When Hf4Ta4Ti7Mn (space group P-43m) is calculated with GGA-PBEsol, the lowest optical phonon at the zone centre (negative if imaginary) is -80.71 cm⁻¹.

We ran GGA-PBEsol on WMn2Ge (space group P4/mmm) and found that its volume is 12.4 Å³/atom.

We ran r²SCAN on Ti4Ru3Al (space group Pmmm) and found that its lattice constant a is 3.113 Å, its lattice constant b is 4.361 Å, its lattice constant c is 8.702 Å, its density is 7.333 g/cm³ and its mean distance to the nearest neighbour is 2.643 Å.

When Fe2Ga2Te5 (space group P-3m1) is calculated with r2SCAN+rVV10 (remark: not the ground state), the density is 6.000 g/cm³, the mean distance to the nearest neighbour is 2.653 Å, the lattice constant a is 4.072 Å, the lattice constant c is 17.14 Å and the mean distance from the Te site to its first shell of neighbours is 2.732 Å.